Calculated properties

Crystal & Case & Theory & Remark & Shortest bond from adsorbate N to surface Ti [Å] \\
\hline
SiMe2(NMe2)2 adsorbed on TiN(111), with a full layer of O in the places of the next N & molecular adsorption, coverage 1.08 nm⁻² & rev-vdW-DF2 & an idealized termination; a bond of the surface opens & 2.29 \\